Computed values

magnesium nitride (Mg3N2) (No. 206) by the Bethe-Salpeter equation for an X-ray absorption spectrum (on r2SCAN's bands) (remark: at one of N's 2 sites) → X-ray absorption cross section at the first maximum of the nitrogen K edge from the Bethe–Salpeter equation 2.59 Mb
AgNO3 (No. 161) by the Bethe-Salpeter equation for an X-ray absorption spectrum (on r2SCAN's bands) → X-ray absorption cross section at the first maximum of the nitrogen K edge from the Bethe–Salpeter equation 6.91 Mb
Ge(NH2)2F2 (No. 12) by the Bethe-Salpeter equation for an X-ray absorption spectrum (on r2SCAN's bands) → X-ray absorption cross section at the first maximum of the nitrogen K edge from the Bethe–Salpeter equation 2.96 Mb
wurtzite-derived Mg2SbN3 by the Bethe-Salpeter equation for an X-ray absorption spectrum (on r2SCAN's bands) (remark: at one of N's 2 sites) → X-ray absorption cross section at the first maximum of the nitrogen K edge from the Bethe–Salpeter equation 1.73 Mb
CsNO2 (No. 152) by the Bethe-Salpeter equation for an X-ray absorption spectrum (on r2SCAN's bands) → X-ray absorption cross section at the first maximum of the nitrogen K edge from the Bethe–Salpeter equation 7.20 Mb
PON (No. 9) by the Bethe-Salpeter equation for an X-ray absorption spectrum (on r2SCAN's bands) → X-ray absorption cross section at the first maximum of the nitrogen K edge from the Bethe–Salpeter equation 2.78 Mb
MgGa2SiN4 (No. 31) by the Bethe-Salpeter equation for an X-ray absorption spectrum (on r2SCAN's bands) (remark: at one of N's 3 sites) → X-ray absorption cross section at the first maximum of the nitrogen K edge from the Bethe–Salpeter equation 2.92 Mb
Mg2InPN4 (Pmn21), element: N, site: N1 by the Bethe-Salpeter equation for an X-ray absorption spectrum (on r2SCAN's bands) (remark: at one of N's 3 sites) → X-ray absorption cross section at the first maximum of the nitrogen K edge from the Bethe–Salpeter equation 1.15 Mb
zinc tantalum nitride (Zn2TaN3) (No. 36), element: N, site: N1 by the Bethe-Salpeter equation for an X-ray absorption spectrum (on r2SCAN's bands) (remark: at one of N's 2 sites) → X-ray absorption cross section at the first maximum of the nitrogen K edge from the Bethe–Salpeter equation 2.67 Mb
beta-Si3N4 (P63/m), element: N, site: N1 by the Bethe-Salpeter equation for an X-ray absorption spectrum (on r2SCAN's bands) (remark: at one of N's 2 sites) → X-ray absorption cross section at the first maximum of the nitrogen K edge from the Bethe–Salpeter equation 2.83 Mb